{"compound": "Zr5S9Se", "space_group": "P3m1, no. 156", "method": "HSE06@PBE", "computed band gap [eV]": 1.2}
{"compound": "SnSrLi2S4", "space_group": "I-42m, no. 121", "system": "ε_[100] = +1.2%, uniaxial", "method": "PBEsol", "hole mass (harmonic mean over directions) [m_e]": 0.764, "energy relative to the unstrained cell [meV/atom]": 0.647, "uniaxial stress, positive in tension [GPa]": 0.795}
{"compound": "Ga2InP3", "space_group": "P3m1, no. 156", "system": "at 8 gigapascals", "method": "PBEsol", "hole mass (harmonic mean over directions) [m_e]": 0.231}
{"compound": "copper pyroarsenate", "space_group": "C2, no. 5", "method": "PBE", "remark": "not the ground state", "lattice constant a [Å]": 7.569, "lattice constant b [Å]": 8.348, "lattice constant c [Å]": 5.024, "density [g/cm³]": 4.425, "mean distance to the nearest neighbour [Å]": 1.745, "β of the conventional cell [°]": 113.2, "experiment": "Cu2As2O7 (monoclinic): density 4.67 g/cm³"}
{"compound": "TaSi", "space_group": "Cmmm, no. 65", "method": "LDA", "density of states within about 0.2 eV of the Fermi level [states/eV per atom]": 0.424, "mean Fermi velocity [10⁵ m/s]": 8.110}
{"compound": "Cr3Ti4N7", "space_group": "C2/m, no. 12", "method": "HSE03", "net magnetic moment [μB/atom]": 0.4}
{"compound": "NiInCo2", "space_group": "Cmmm, no. 65", "system": "cell parameters taken from Co2PdNi", "method": "revTPSS", "density of states within about 0.2 eV of the Fermi level [states/eV per atom]": 1.168, "mean Fermi velocity [10⁵ m/s]": 2.359, "spin polarisation near the Fermi level [%]": -70.22, "largest spin moment on one atom [μB]": 1.271}
{"compound": "RuZrSr2O6", "space_group": "I4/m, no. 87", "system": "+1.5% strain along the [100] axis, no transverse cell relaxation", "method": "PBE", "net magnetic moment [μB/atom]": 0.2}
{"compound": "LiNbO3-type zinc metatitanate", "space_group": "R3c, no. 161", "system": "ε_[1-100] = +1.5%, uniaxial", "method": "PBE", "lattice constant a [Å]": 5.190, "lattice constant c [Å]": 13.90, "density [g/cm³]": 5.010, "mean distance to the nearest neighbour [Å]": 1.900, "shortest distance from Ti to its first shell of neighbours [Å]": 1.859, "longest distance from Ti to its first shell of neighbours [Å]": 1.882, "experiment": "unstrained ZnTiO3 (LiNbO3 type, R3c): a = 5.095, c = 13.718 Å; unstrained ZnTiO3 (R-3): density 5.16 g/cm³"}
{"compound": "Nb2CN", "space_group": "P4/nmm, no. 129", "system": "ε_[001] = -2.4%, uniaxial", "method": "PBE", "density of states within about 0.2 eV of the Fermi level [states/eV per atom]": 0.424, "uniaxial stress, positive in tension [GPa]": -16.15}
{"compound": "GaPb", "space_group": "R-3m, no. 166", "method": "PET-MAD-S 1.6 (machine-learned potential)", "volume [Å³/atom]": 26}
{"compound": "RuNiCo", "space_group": "P3m1", "method": "MACE-MPA-0 (machine-learned potential)", "formation energy [eV/atom]": 0.2}
{"compound": "In2PSb", "space_group": "P-4m2, no. 115", "method": "LDA", "bulk modulus [GPa]": 58}
{"compound": "Sn2Nb3Ta3", "space_group": "Pmm2, no. 25", "system": "ε_[100] = +1%, uniaxial", "method": "PBEsol", "lattice constant a [Å]": 5.253, "lattice constant b [Å]": 5.312, "lattice constant c [Å]": 5.233, "density [g/cm³]": 12.04, "mean distance to the nearest neighbour [Å]": 2.677, "shortest distance from Nb to its first shell of neighbours [Å]": 2.557}
{"compound": "ThS", "space_group": "Fm-3m", "method": "MACE-MPA-0 (machine-learned potential)", "shear modulus (Hill average) [GPa]": 44.62, "Young's modulus (Hill average) [GPa]": 118.5, "elastic constant C11 [GPa]": 264.9, "elastic constant C12 [GPa]": 38.98, "elastic constant C44 [GPa]": 21.16, "Poisson's ratio (Hill average)": 0.327}
{"compound": "SbVSe4", "space_group": "P-6m2, no. 187", "method": "r2SCAN+rVV10", "remark": "doubtful", "density of states at the Fermi level [states/eV per atom]": 0.334}
{"compound": "manganese selenide", "space_group": "I-4m2, no. 119", "method": "LDA", "lattice constant a [Å]": 3.975, "lattice constant c [Å]": 5.439, "density [g/cm³]": 5.175, "mean distance to the nearest neighbour [Å]": 2.408, "shortest distance from Se to its first shell of neighbours [Å]": 2.408, "longest distance from Se to its first shell of neighbours [Å]": 2.408, "experiment": "MnSe (cubic, Fm-3m): density 5.59 g/cm³ (288 K)"}
{"compound": "Sn2CSi5", "space_group": "Cmm2, no. 35", "system": "ε_[010] = -2.25%, uniaxial", "method": "PBE0", "remark": "doubtful: the k-points may have missed a band edge, or a crossing of bands", "computed smallest direct gap [eV]": 0.385}
{"compound": "cubic lanthanum dihydride", "system": "ε_[001] = +1.5%, uniaxial", "method": "PBE", "lowest optical phonon at the zone centre (negative if imaginary) [cm⁻¹]": 779.4}
{"compound": "C15 Al2Eu", "method": "LDA (VWN)", "largest spin moment on one atom [μB]": 6.704}
{"compound": "Pb3V", "space_group": "Pm-3n, no. 223", "method": "PBEsol", "net magnetic moment [μB/atom]": 0.8}
{"compound": "Hg4Sn2S4TeSe", "space_group": "Amm2", "method": "PBE", "density [g/cm³]": 7.668, "mean distance to the nearest neighbour [Å]": 2.746, "lattice constant a [Å]": 5.747, "lattice constant b [Å]": 5.757, "lattice constant c [Å]": 18.00, "mean distance from the Hg site to its first shell of neighbours [Å]": 2.888}
{"compound": "CsCl-type RuNb", "system": "cell parameters taken from HfRu", "method": "r2SCAN", "density of states within about 0.2 eV of the Fermi level [states/eV per atom]": 1.557, "mean Fermi velocity [10⁵ m/s]": 3.222}
{"compound": "Rh3La4", "space_group": "I-43d, no. 220", "system": "(110)-plane biaxial strain: +1.5%, cell clamped out of plane", "method": "MACE-MPA-0 (machine-learned potential)", "energy relative to the unstrained cell [meV/atom]": 4.921, "mean in-plane stress, positive in tension [GPa]": 1.922}